Crystal	Symmetry	System	Functional	Result
barium nitridoborate	P2₁2₁2₁	+1.6% biaxial strain parallel to (001)	PET-MAD-S 1.6+D3(BJ) (machine-learned potential)	energy relative to the unstrained cell 2.559 meV/atom; mean in-plane stress, positive in tension 1.363 GPa
Y₃Ti₃Al₂C₂	P4mm	+3% biaxial strain parallel to (100)	PET-MAD-S 1.6 (machine-learned potential)	energy relative to the unstrained cell 21.11 meV/atom; mean in-plane stress, positive in tension 5.370 GPa
GaAl2As3	P3m1	+1.6% uniaxial strain along [1-100], other dimensions held	GFN1-xTB (tight binding)	energy relative to the unstrained cell 1.875 meV/atom; uniaxial stress, positive in tension 1.655 GPa
ordered Ba₀.₇₅Sr₀.₂₅Si₂	R32	+1.6% biaxial strain parallel to (112̄0)	PET-OMat-S (machine-learned potential)	energy relative to the unstrained cell 3.779 meV/atom; mean in-plane stress, positive in tension 1.479 GPa
alpha-germanium nitride	-	[11̄00] axis strained uniaxially by -0.75%	PET-OMAD-S (machine-learned potential)	energy relative to the unstrained cell 0.512 meV/atom; uniaxial stress, positive in tension -1.725 GPa
LiBeAs	P4/nmm	biaxially strained by +2.25% in the (110) plane, cell otherwise fixed	r2SCAN+D3(BJ)	energy relative to the unstrained cell 5.397 meV/atom; mean in-plane stress, positive in tension 2.697 GPa
SnMgO₂	-	two-dimensional (2D) nanosheet, +2% equibiaxial in-plane strain	PET-MAD-S 1.6 (machine-learned potential)	energy relative to the unstrained cell 3.837 meV/atom; mean in-plane stress, positive in tension 2.140 N/m
LaSb₅O₁₂	R3̄m	+2.4% biaxial strain parallel to (0001)	revPBE	energy relative to the unstrained cell 9.663 meV/atom; mean in-plane stress, positive in tension 4.065 GPa
white tin (tin)	-	-1% biaxial strain parallel to (001)	PET-OMat-S (machine-learned potential)	energy relative to the unstrained cell 2.002 meV/atom; mean in-plane stress, positive in tension -1.163 GPa
In₃Al₂BN₆	P31m	uniaxial [0001] strain of +1%, laterally clamped	DFT (PBE)	energy relative to the unstrained cell 1.302 meV/atom; uniaxial stress, positive in tension 3.604 GPa
ScTaCl8	P2	+2.25% shear strain between [010] and [100]	DFT (LDA)	energy relative to the unstrained cell 0.484 meV/atom; shear stress 0.296 GPa
ordered PbSn₂Se₁.₅Te₁.₅	P2/m	-2.4% biaxial strain parallel to (001)	DFT (LDA)	energy relative to the unstrained cell 8.405 meV/atom; mean in-plane stress, positive in tension -1.851 GPa